Simulation summary

tetragonal Ba2TiVO6(0 0 1) surface [I41/amd] by r²SCAN (remark: may be polar) → specific surface energy 1.09 J/m^2
orthorhombic TiTa2ON4(2 0 1) surface [Pmma] by r²SCAN → specific surface energy 1.18 J/m^2
triclinic Bi5Mn7O18(3 -3 2) surface [P-1] by r²SCAN → specific surface energy 0.42 J/m^2
TiMoCo2Si2 [I-42d], (001) surface, no spin by r2SCAN+rVV10 → specific surface energy 3.28 J/m^2
tetragonal Ba2LaRuNb4O15(1 1 0) surface [P4/mbm] by r²SCAN → specific surface energy 1.07 J/m^2
cubic HgSe2(1 0 0) surface [Pa-3] by r2SCAN+rVV10 → specific surface energy 0.30 J/m^2
cubic NiGaAl(1 1 1) surface [F-43m], spin polarization neglected by r²SCAN → specific surface energy 1.40 J/m^2
monoclinic Ga2O3(2 0 1) surface [Cc] by r²SCAN → specific surface energy 0.94 J/m^2
tetragonal ScHg2Sn(0 0 1) surface [P4/mmm] by r2SCAN+rVV10 → specific surface energy 0.88 J/m^2
orthorhombic LiTa3N4(2 0 1) surface [Pmma] by r²SCAN → specific surface energy 2.10 J/m^2
cubic Fe2TiSb(1 1 0) surface [Fm-3m] by r²SCAN → specific surface energy 1.51 J/m^2
arsenopyrite-type RuSbS(0 0 1) surface by r2SCAN+rVV10 → specific surface energy 1.43 J/m^2